DFT results

crystal, case, theory, remark, shortest I–Rh bond length to the surface [Å], longest I–Rh bond length to the surface [Å], perpendicular height above the outermost heavy atom of the adsorbate-free substrate [Å]
clean Rh(111), "I atom (bonded to 3 Rh of the surface) of reacted TiI4 (split into I3Ti (on Rh) and I (on Rh)), coverage 1.01 per nm²", r²SCAN+rVV10, other products may be lower, 2.64, 2.69, 2.2